Calculated properties

RPBE//rev-vdW-DF2 predicts that the elementary step RuO(C6H6)* + * → RuO* + C6H6* on Ru(10-15) (remark: this method puts whole depositions too far uphill; a bond is so stretched that an adsorbate may be little more than its pieces) has a surface reaction energy ΔE, each adsorbate in its own cell of -0.37 eV. optB88-vdW//rev-vdW-DF2 gives the dissociation of adsorbed CCHCHCHCHCC into adsorbed CCHCHCCHCC and H on Mo(110) (remark: not checked against measurements) a surface reaction energy ΔE, each adsorbate in its own cell of -0.27 eV.